rhombohedral LiScS2 (space group #166), at T = 300 K / r²SCAN / frequency below which heat is carried in 100 nm grains (50%): 119 cm-1 / frequency below which heat is carried in 100 nm grains (90%): 289 cm-1